Calculations on N2 Na1 O2 Sc2 Zr1 in #166 with r2SCAN+rVV10 yield a lowest plasma frequency ω<sub>p</sub> along any direction of 0.34 eV, a maximum plasma frequency over all directions of 4.49 eV, an unscreened plasma frequency along a of 4.49 eV, a plasma frequency for light polarized along b of 4.49 eV, a c-axis plasma energy ħω_p of 0.34 eV and an rms Fermi velocity of 6.92 10⁵ m/s.
With DFT-r2SCAN, we obtain for O6 Sc4 Sr1 in #63 a lowest plasma frequency ω<sub>p</sub> along any direction of 1.11 eV, a maximum plasma frequency over all directions of 3.32 eV, an unscreened plasma frequency along a of 3.32 eV, a plasma frequency for light polarized along b of 3.19 eV, a c-axis plasma energy ħω_p of 1.11 eV and an rms Fermi velocity of 3.27 10⁵ m/s.
With r2SCAN+rVV10, we obtain for Cl1 Hf1 K2 Te2 in #164 a lowest plasma frequency ω<sub>p</sub> along any direction of 0.14 eV, a maximum plasma frequency over all directions of 3.29 eV, an unscreened plasma frequency along a of 3.29 eV, a plasma frequency for light polarized along b of 3.29 eV, a c-axis plasma energy ħω_p of 0.14 eV and an rms Fermi velocity of 4.95 10⁵ m/s.
Calculations on C9 Hf14 Zr2 in #166 with DFT-r2SCAN yield a lowest plasma frequency ω<sub>p</sub> along any direction of 1.43 eV, a maximum plasma frequency over all directions of 2.39 eV, a resistivity × mean free path (ρλ) of 30.0 10⁻¹⁶ Ω m², a ρλ along the best axis of 24.4 10⁻¹⁶ Ω m², a ρλ figure of merit along the least favorable axis of 54.9 10⁻¹⁶ Ω m² and an rms Fermi velocity of 2.43 10⁵ m/s.
With DFT-r2SCAN, we obtain for Ge1 H2 Rb2 in #2 a lowest plasma frequency ω<sub>p</sub> along any direction of 0.96 eV, a maximum plasma frequency over all directions of 2.69 eV, an unscreened plasma frequency along a of 2.69 eV, a plasma frequency for light polarized along b of 1.54 eV, a c-axis plasma energy ħω_p of 1.12 eV and an rms Fermi velocity of 4.45 10⁵ m/s.
With r2SCAN+rVV10, we obtain for Ni6 Sb5 Sm3 in #174 a lowest plasma frequency ω<sub>p</sub> along any direction of 0.98 eV, a Drude plasma energy (maximum over directions) of 3.22 eV, an unscreened plasma frequency along a of 0.98 eV, a plasma frequency for light polarized along b of 0.98 eV, a c-axis plasma energy ħω_p of 3.22 eV and an rms Fermi velocity of 2.32 10⁵ m/s.
With DFT-r2SCAN, we obtain for TaVCo2Si2 in Pmc21 a lowest plasma frequency ω<sub>p</sub> along any direction of 0.97 eV, a maximum plasma frequency over all directions of 1.47 eV, an unscreened plasma frequency along a of 1.47 eV, a plasma frequency for light polarized along b of 1.19 eV, a c-axis plasma energy ħω_p of 0.97 eV and an rms Fermi velocity of 1.73 10⁵ m/s.
Calculations on Sr3Ti3O8 in Pmmm with DFT-r2SCAN yield a lowest plasma frequency ω<sub>p</sub> along any direction of 1.25 eV, a maximum plasma frequency over all directions of 3.66 eV, an unscreened plasma frequency along a of 2.00 eV, a plasma frequency for light polarized along b of 3.66 eV, a c-axis plasma energy ħω_p of 1.25 eV and an rms Fermi velocity of 3.60 10⁵ m/s.
Calculations on As2 Bi17 in #12 with r2SCAN+rVV10 yield a lowest plasma frequency ω<sub>p</sub> along any direction of 2.27 eV, a maximum plasma frequency over all directions of 3.47 eV, an unscreened plasma frequency along a of 2.66 eV, a plasma frequency for light polarized along b of 2.71 eV, a c-axis plasma energy ħω_p of 3.20 eV and an rms Fermi velocity of 4.93 10⁵ m/s.
Calculations on CdIn in I41md with DFT-r2SCAN yield a lowest plasma frequency ω<sub>p</sub> along any direction of 7.02 eV, a maximum plasma frequency over all directions of 7.59 eV, an unscreened plasma frequency along a of 7.59 eV, a plasma frequency for light polarized along b of 7.59 eV, a c-axis plasma energy ħω_p of 7.02 eV and an rms Fermi velocity of 12.77 10⁵ m/s.
Calculations on FeCoP2 in Pmn21 with DFT-r2SCAN yield a lowest plasma frequency ω<sub>p</sub> along any direction of 2.41 eV, a maximum plasma frequency over all directions of 3.87 eV, an unscreened plasma frequency along a of 3.87 eV, a plasma frequency for light polarized along b of 2.41 eV, a c-axis plasma energy ħω_p of 2.92 eV and an rms Fermi velocity of 4.16 10⁵ m/s.
Calculations on Al1 Cu1 Pd2 Zn2 in #26 with DFT-r2SCAN yield a lowest plasma frequency ω<sub>p</sub> along any direction of 6.77 eV, a maximum plasma frequency over all directions of 7.17 eV, an unscreened plasma frequency along a of 6.77 eV, a plasma frequency for light polarized along b of 7.07 eV, a c-axis plasma energy ħω_p of 7.17 eV and an rms Fermi velocity of 9.18 10⁵ m/s.
With DFT-r2SCAN, we obtain for Hf1 Si1 Ta1 in #69 a lowest plasma frequency ω<sub>p</sub> along any direction of 3.16 eV, a maximum plasma frequency over all directions of 5.21 eV, an unscreened plasma frequency along a of 3.30 eV, a plasma frequency for light polarized along b of 3.16 eV, a c-axis plasma energy ħω_p of 5.21 eV and an rms Fermi velocity of 4.57 10⁵ m/s.
With DFT-r2SCAN, we obtain for Cu3 Ga1 Zn2 in #156 a lowest plasma frequency ω<sub>p</sub> along any direction of 3.87 eV, a maximum plasma frequency over all directions of 4.35 eV, a resistivity × mean free path (ρλ) of 28.0 10⁻¹⁶ Ω m², a ρλ along the best axis of 23.7 10⁻¹⁶ Ω m², a ρλ figure of merit along the least favorable axis of 30.8 10⁻¹⁶ Ω m² and an rms Fermi velocity of 8.80 10⁵ m/s.
With DFT-r2SCAN, we obtain for Cu1 Ga1 Si1 Y1 in #63 a lowest plasma frequency ω<sub>p</sub> along any direction of 3.61 eV, a maximum plasma frequency over all directions of 4.77 eV, an unscreened plasma frequency along a of 4.77 eV, a plasma frequency for light polarized along b of 3.61 eV, a c-axis plasma energy ħω_p of 4.73 eV and an rms Fermi velocity of 7.26 10⁵ m/s.
With DFT-r2SCAN, we obtain for Ta16B15 in C2 a lowest plasma frequency ω<sub>p</sub> along any direction of 2.01 eV, a maximum plasma frequency over all directions of 2.88 eV, an unscreened plasma frequency along a of 2.88 eV, a plasma frequency for light polarized along b of 2.01 eV, a c-axis plasma energy ħω_p of 2.50 eV and an rms Fermi velocity of 3.33 10⁵ m/s.
Calculations on TiPd3 in I4/mmm with DFT-PBEsol yield a lowest plasma frequency ω<sub>p</sub> along any direction of 3.65 eV, a maximum plasma frequency over all directions of 4.26 eV, an unscreened plasma frequency along a of 3.65 eV, a plasma frequency for light polarized along b of 3.65 eV, a c-axis plasma energy ħω_p of 4.26 eV and an rms Fermi velocity of 3.96 10⁵ m/s.
Calculations on Ba4 Bi2 O12 Pb1 Sn1 in #148 with DFT-r2SCAN yield a lowest plasma frequency ω<sub>p</sub> along any direction of 2.57 eV, a maximum plasma frequency over all directions of 2.98 eV, an unscreened plasma frequency along a of 2.98 eV, a plasma frequency for light polarized along b of 2.98 eV, a c-axis plasma energy ħω_p of 2.57 eV and an rms Fermi velocity of 6.90 10⁵ m/s.
Calculations on Os2 Sc1 in #194 with DFT-r2SCAN yield a lowest plasma frequency ω<sub>p</sub> along any direction of 3.12 eV, a maximum plasma frequency over all directions of 5.45 eV, an rms Fermi velocity of 3.48 10⁵ m/s, a resistivity × mean free path (ρλ) of 11.0 10⁻¹⁶ Ω m², a ρλ along the best axis of 6.2 10⁻¹⁶ Ω m² and a ρλ figure of merit along the least favorable axis of 17.7 10⁻¹⁶ Ω m².
Calculations on spinel LiTi2O4 in Fd-3m with DFT-r2SCAN yield a lowest plasma frequency ω<sub>p</sub> along any direction of 2.22 eV, a maximum plasma frequency over all directions of 2.22 eV, an unscreened plasma frequency along a of 2.22 eV, a plasma frequency for light polarized along b of 2.22 eV, a c-axis plasma energy ħω_p of 2.22 eV and an rms Fermi velocity of 2.66 10⁵ m/s.